Calculated properties

Calculations on the (11-20) facet of trigonal HgZn2SeTe2 (space group P3m1, No. 156) (film thickness 4.3 Å) with DFT (PBEsol) yield an ionisation energy of 5.4 eV.
Calculations on the (100) facet of orthorhombic Cr3B4 (space group Immm, No. 71) (film thickness 7.2 Å) with DFT (PBEsol) (remark: doubtful) yield a DOS within ~0.2 eV of EF of 0.757 states/eV per atom.
Calculations on the (11-20) facet of trigonal Na2PdC2 (space group P-3m1, No. 164) (film thickness 4.5 Å) with r2SCAN meta-GGA yield an average nearest-neighbor distance ⟨dNN⟩ of 1.871 angstrom, a film thickness (nucleus to nucleus) of 2.340 angstrom and a minimum distance between any two atoms of 1.262 angstrom.
With DFT (PBE), we obtain for tetragonal SrTiO3 (space group I4/mcm) a formation energy from the elements of -3.2 eV per atom. Experimentally, SrTiO3 (Pm-3m) has a formation enthalpy of -398.9 kcal/mol.
With DFT (PBEsol), we obtain for the neutral Al vacancy (site 4 of 4) in monoclinic Ga4Al4P3As5 (space group Pm, No. 6) (supercell of 32 atoms) an average outward displacement of the defect's nearest neighbors of -0.114 angstrom and a largest displacement magnitude among host-lattice atoms of 0.274 angstrom.
Calculations on the neutral Si vacancy (next to 4 C) in trigonal GeSi3C3Sn (space group P3m1, No. 156) (32-atom host supercell, chemical potentials taken from the elemental phases) with DFT-LDA (remark: doubtful: it includes the strain energy of another functional's geometry) yield a defect formation enthalpy ΔHf of 4.4 eV.
With PBE+D3, we obtain for the (110) facet of chalcopyrite-type ZnSnSb2 (film thickness 4.4 Å) an ionisation energy of 4.7 eV.
With DFT (PBE), we obtain for monoclinic Cu4AgAl (space group Pm, No. 6) a mass per unit volume of 8.034 g/cc, an average nearest-neighbor distance ⟨dNN⟩ of 2.561 angstrom, a cell length a of 4.415 angstrom, a b of 2.839 angstrom, a c-axis lattice parameter of 6.456 angstrom and a lattice parameter β (conventional cell) of 96.47 deg.
Calculations on triclinic ZnCd5W2N8 (space group P1, No. 1) with r2SCAN meta-GGA yield an electron effective mass m* of 0.75 m0.
Calculations on O replacing P (site 3 of 3) in monoclinic TaNb3AsP3 (space group Cm, No. 8) (site fraction 1/9) with r2SCAN meta-GGA yield a DOS within ~0.4 eV of EF of 0.236 states/eV per atom.
Calculations on In replacing Ga (site 2 of 2) in rhombohedral ScGa2AlO6 (space group R3, No. 146) (site fraction 1/8) with DFT (PBEsol) yield a cell length a of 5.076 angstrom, a c-axis lattice parameter of 13.52 angstrom, a mean dopant-site bond length (CN = 6) of 2.142 angstrom and a relative change in volume per atom of 2.179 %.
With PBE+D4, we obtain for the (001) facet of orthorhombic AlCu (space group Pmmn, No. 59) (film thickness 15.5 Å) a work function of 4.2 eV.
Calculations on the (010) facet of orthorhombic ZrGeSi (space group Fdd2, No. 43) (film thickness 11.4 Å) with DFT-LDA (remark: doubtful: it includes the strain energy of another functional's geometry) yield an E_surf of 1.9 J m⁻².
With DFT (PBEsol), we obtain for a neutral Cu-on-Al antisite (site 3 of 4) in CuAl7 (space group C2/m) (32-atom cell, Cu-rich) a defect formation enthalpy ΔHf of -0.2 eV.
With DFT-LDA, we obtain for an atomically thin sheet of rhombohedral GeBiSbTe4 (space group R3m, No. 160) (1-layer-thick film) a calculated band-gap energy of 0.9 eV. Experimentally, bulk GeBiSbTe4 (trigonal, R-3m) has a band gap of 0.2 eV.
With PET-OMat-S (machine-learned potential), we obtain for tetragonal SiGe3 (space group P-4m2, No. 115) an arithmetic mean of the Voigt and Reuss shear moduli of 48.32 GPa, a Young's modulus (Voigt–Reuss–Hill average) of 115.7 GPa, a mixing energy relative to Si and Ge in the Fd-3m structure of 17.07 meV per atom, a Poisson's ratio νH in the Hill approximation of 0.197, a longitudinal wave speed cL in a polycrystal of 5.357 km s⁻¹ and a transverse sound velocity vt of the polycrystalline aggregate of 3.290 km s⁻¹.